DFT results

1. AlMoO4H2 in P21: HSE06, on the structure from r2SCAN+U electronic permittivity 3.94
2. NaGdTi2O6 in Cmc21: HSE06, on the structure from r2SCAN electronic permittivity 4.76